Calculated properties

[hybrid DFT (HSE06)] Si dangling bond (backed by two N and one O) with added F near the interface of Si4O5N2 on Si(001), 4.1 Å into the amorphous Si4O5N2 from interface 1 (remark: one site in one model; the site was built around H, so may be tight; a lower structure may be missing; not checked against measurements): binding energy (positive if bound) relative to interstitial F 4.7 Å into the amorphous Si4O5N2 (Fermi level at the VBM of Si) = 2.52 eV, binding energy (positive if bound) relative to interstitial F 4.7 Å into the amorphous Si4O5N2 (Fermi level at mid-gap of Si) = 1.95 eV, binding energy (positive if bound) relative to interstitial F 4.7 Å into the amorphous Si4O5N2 (Fermi level at the CBM of Si) = 1.39 eV
[ωB97X-V] gas-phase oxidative-addition TS for W(CO)5 + SiH2Cl2 → W(SiH2Cl)Cl(CO)5, singlet path: imaginary frequency ν‡ (absolute value) = 170 cm⁻¹, overall charge on the first reactant's atoms by Hirshfeld (stockholder) partitioning = 0.01 e